DFT results

| crystal | symmetry | case | method | remark | result |
|---|---|---|---|---|---|
| CaClF | Pmmn, orthorhombic | Se at the Cl position, under +1.2% of biaxial strain in the (100) plane, 12.5% Se | PBE+D3 | - | net spin moment of the cell 1 μB; largest spin moment on one atom 0.710 μB |
| Mg2ZnO3 | Pmmm | neutral Mg vacancy (site 1 of 3), 48-atom cell | PBEsol | - | net spin moment of the cell 0.019 μB; largest spin moment on one atom 0.001 μB |
| S3SeSnTi | P3m1, trigonal | N at the S position (site 1 of 3), under +1.6% of biaxial strain in the (0001) plane, 1 in 12 | r2SCAN+rVV10 | doubtful | net spin moment of the cell 0.424 μB; largest spin moment on one atom 0.264 μB |
| alpha-germanium nitride | - | neutral missing N atom (site 2 of 4), 28-atom cell | r2SCAN | - | net spin moment of the cell 0.999 μB; largest spin moment on one atom 0.137 μB |
| AlGaO3 | R32, rhombohedral | neutral missing Ga atom, 40-atom cell | r2SCAN | - | net spin moment of the cell 3 μB; largest spin moment on one atom 0.467 μB |
| perovskite potassium zinc fluoride | Pm-3m, cubic | Ga at the Zn position, 12.5% Ga | LDA | doubtful | net spin moment of the cell 0.404 μB; largest spin moment on one atom 0.250 μB |
| graphite (carbon) | P63/mmc, hexagonal | neutral native C interstitial, 48-atom cell | LDA | doubtful | net spin moment of the cell 0.021 μB |
| ordered Sn0.25Ge0.5Si0.25O2 | C2, monoclinic | Sb at the Ge position, 1 in 4 | PBE | - | net spin moment of the cell 1 μB; largest spin moment on one atom 0.183 μB |
| HfO8Sn3 | C222, orthorhombic | vanadium at the Sn position (site 2 of 2), 1 in 12 | LDA+U | - | net spin moment of the cell 1 μB; largest spin moment on one atom 0.976 μB |
| 3C-gallium phosphide | - | neutral Ga on the P site, 32-atom cell | PBEsol | doubtful: the moment doesn't fit the electron count, so bands are partly filled on this k-mesh | net spin moment of the cell 0.889 μB; largest spin moment on one atom 0.087 μB |
| ordered GeS0.5Se1.5 | C2, monoclinic | As at the Se position (site 1 of 2), 16.7% As | mBJ | - | net spin moment of the cell 1 μB; largest spin moment on one atom 0.412 μB |
| ScGe2NbO8 | I-4 | neutral Nb-on-Ge antisite (site 1 of 2), 24-atom cell | r2SCAN | - | net spin moment of the cell 1 μB; largest spin moment on one atom 0.387 μB |
| ordered AlP0.2As0.4Sb0.4 | P1, triclinic | S at the As position (site 1 of 2), 1 in 6 | PBE | doubtful | net spin moment of the cell 0.143 μB; largest spin moment on one atom 0.002 μB |
| SrBr2 | Pnma | neutral Br-on-Sr antisite, 24-atom cell | RPBE | - | net spin moment of the cell 1 μB; largest spin moment on one atom 0.320 μB |
| tungsten sulfoselenide (WSeS) | P-6m2, hexagonal | Cl at the Se position (site 1 of 2), 25% Cl | PBE+D3(BJ) | doubtful | net spin moment of the cell 0.114 μB; largest spin moment on one atom 0.075 μB |
| CdNiO6Ti2 | R3, rhombohedral | Bi at the Cd position, 1 in 4 | PW91 | - | net spin moment of the cell 7 μB; largest spin moment on one atom 1.463 μB |
| ordered Hf0.25Zr0.75O2 | Amm2, orthorhombic | N at the O position (site 2 of 6), 12.5% N | PBE | - | net spin moment of the cell 1 μB; largest spin moment on one atom 0.265 μB |
| InAl2P3 | Pmm2 | neutral P vacancy (site 4 of 4), 24-atom cell | PBEsol | doubtful | net spin moment of the cell 0.045 μB; largest spin moment on one atom 0.003 μB |
| MgO5TiZr | Amm2, orthorhombic | N at the O position (next to 2 Mg and 2 Ti), 5% N | r2SCAN | - | net spin moment of the cell 0.999 μB; largest spin moment on one atom 0.542 μB |
| NiPd5 | P-3m1, trigonal | Cd at the Pd position (site 1 of 3), 1 in 20 | PBE | doubtful | net spin moment of the cell 8.606 μB |
| silica (SiO2) | C2, monoclinic | Ag at the Si position (site 2 of 3), 1 in 8 | PBEsol | - | net spin moment of the cell 1 μB; largest spin moment on one atom 0.164 μB |
| ordered Si2.5Ge0.5N4 | Pm, monoclinic | C at the N position (site 3 of 8), 1 in 16 | PBE | - | net spin moment of the cell 1 μB; largest spin moment on one atom 0.391 μB |
| rhombohedral BiFeO3 | R3c | neutral Fe vacancy, 30-atom cell | r2SCAN | - | net spin moment of the cell 2.002 μB; largest spin moment on one atom 3.955 μB |
| Ge2SiN4 | I-42d | neutral N vacancy, 28-atom cell | PBEsol+D3 | doubtful: the moment doesn't fit the electron count, so bands are partly filled on this k-mesh | net spin moment of the cell 0.810 μB; largest spin moment on one atom 0.119 μB |